[ωB97X-D3(BJ)] gaseous Mo(SiH3)F5, name: pentafluoro(silyl)molybdenum: Mo-Si distance = 2.533 Å, shortest Mo-F distance (center to ligand) = 1.835 Å, longest Mo-F distance (center to ligand) = 1.859 Å, smallest F-Mo-F angle = 81 degrees, largest F-Mo-F angle = 146 degrees, smallest F-Mo-Si angle = 72 degrees
[ωB97X-D3(BJ)] gaseous Mo(SiH3)F5⁺, doublet, rearranged, cation of: pentafluoro(silyl)molybdenum: Mo-Si distance = 3.677 Å, shortest Mo-F distance = 1.772 Å